r²SCAN+rVV10 predicts that Ca4La2Bi3O2 in #139 has an ε1 at 633 nm of 12 and an imaginary part of the dielectric constant at a wavelength of 633 nm of 3.1.
DFT-r2SCAN gives BaAgSi in #198 an ε1 at 633 nm of 10 and an imaginary part of the dielectric constant at a wavelength of 633 nm of 15.
DFT-r2SCAN predicts that Ag2AuZn in #139 has an ε1 at 633 nm of -20 and an imaginary part of the dielectric constant at a wavelength of 633 nm of 3.9.
r²SCAN+rVV10 gives CoPd3Te8 in C2/m an ε1 at 633 nm of -13 and an imaginary part of the dielectric constant at a wavelength of 633 nm of 24.
r²SCAN+rVV10 predicts that Ba2In2Bi2Sb in #12 has an ε1 at 633 nm of 2.3 and an imaginary part of the dielectric constant at a wavelength of 633 nm of 12.
DFT-r2SCAN gives Pd3Pt4In in C2/m an ε1 at 633 nm of -16 and an imaginary part of the dielectric constant at a wavelength of 633 nm of 21.
DFT-r2SCAN gives CuAu in #12 an ε1 at 633 nm of -9.9 and an imaginary part of the dielectric constant at a wavelength of 633 nm of 9.1.
DFT-r2SCAN gives La3Au2In in #123 an ε1 at 633 nm of -6.8 and an imaginary part of the dielectric constant at a wavelength of 633 nm of 20.
DFT-r2SCAN gives SrNi6Al12 in #166 an ε1 at 633 nm of -1.3 and an imaginary part of the dielectric constant at a wavelength of 633 nm of 28.
DFT-r2SCAN gives Ta5Al in Cmmm an ε1 at 633 nm of -1.7 and an imaginary part of the dielectric constant at a wavelength of 633 nm of 27.
DFT-r2SCAN predicts that Rh3Zn2 in #123 has an ε1 at 633 nm of -8.6 and an imaginary part of the dielectric constant at a wavelength of 633 nm of 20.
DFT-r2SCAN predicts that Sr3Al2Ge3 in Cmcm has an ε1 at 633 nm of 13 and an imaginary part of the dielectric constant at a wavelength of 633 nm of 14.